[PET-MAD-S 1.6 (machine-learned potential)] WTaS2Se2 (P3m1, trigonal), V_Ta^{0} defect, 24-atom cell, chemical potentials of the pure elements (remark: doubtful: it includes the strain energy of another functional's geometry): formation energy E_f = 4.30 eV
[DFT-PBE] Co9RhIr2 (P-62m, hexagonal): crystal density = 11.70 g/cm3, mean nearest-neighbour distance = 2.501 Å, unit-cell parameter a = 4.515 Å, cell length c = 8.183 Å, mean interatomic distance between iridium and its 12 nearest neighbouring atoms = 2.610 Å, mean interatomic distance between rhodium and its 12 nearest neighbouring atoms = 2.611 Å
[r2SCAN+D3(BJ)-ATM] Cu3In2ScO6(010) (C2/m, monoclinic), thickness t = 9.8 Å: theoretical Eg^dir = 0.864 eV
[DFT (r2SCAN)] Al4Sb3As (P-43m, cubic): estimated Vickers hardness (empirical correlation) = 5.269 GPa, vL (polycrystal) = 5.096 km/s, transverse sound velocity vt of the polycrystalline aggregate = 2.918 km/s, ΘD (elastic) = 318.8 K
[DFT (r2SCAN)] TiHf4N5(110) (I4/mmm, tetragonal), thickness t = 4.5 Å (remark: doubtful: it includes the strain energy of another functional's geometry): specific surface energy = 1.61 J m⁻²
[WC] Si3Ge2Sn (P3m1, trigonal): B0 = 72 GPa
[PET-OMat-S (machine-learned potential)] Ni4TiAs2 (P42/mnm, tetragonal): B0 = 167 GPa
[DFT-PBEsol] vacancy-ordered double perovskite rubidium hexaiodoplatinate(IV), (111) surface plane, thickness t = 19.3 Å: E_vac − E_CBM = 4.97 eV